* calcium hafnium titanium oxide (CaHfTi2O7) [P-1, No. 2], H_i, in the growth limit that most favours this defect: r2SCAN with HSE06 band edges (remark: further charges may be stable) formation energy with Fermi level at valence band top (charge +1) -1.99 eV, formation energy with Fermi level at valence band top (charge -1) 5.72 eV